Task: estimate the rev-vdW-DF2 result for an ordered monolayer of the carboxylic acid C13H10O2 (R-COOH → RCOO* + ½ H2, R = biphenyl-4-yl) on bare (100)-oriented TiN surface (3.74 molecules per nm², 1 per cell) (remark: this kind of calculation missed its lab check; such changes were mostly too negative).
Answer: Φ_coated − Φ_uncoated -0.15 eV

Q: What does ωB97M-V//ωB97X-D3(BJ) give for the dissociative (e,2e) ionization of gas-phase RuBr(CO)2 to CO⁺ and neutral RuBr(CO) (remark: not checked against measurements; a ground state's spin is unsure)?
A: The thermochemical threshold at 0 K is 16.19 eV.

Task: estimate the DD-RSH-CAM result for Nb on Ga's site in β-Ga2O3 (C2/m) (on the 4i site with 6 O neighbours at a mean 2.00 Å) (remark: a lower state may be missing; a further charge may be stable).
Answer: most positive stable charge 2 e and lowest stable defect charge state 0.00 e

Task: estimate the r2SCAN on r2SCAN+rVV10 geometries result for the reaction Si-O + H2 → Si-H + H-O of one molecule with one Si-O bond in BPSG with an atomic ratio B:P:Si = 3:2:14 (modeled as Si28B6P4O75) (lowest found in a search over such bonds) (remark: the same calculation in r2SCAN+rVV10 missed its lab check on reaction energies; the glass is a bond-switching model; includes a lasting rearrangement of the glass).
Answer: energy change on reaction, starting from the free gas and the gas-free glass (negative when favoured) 0.61 eV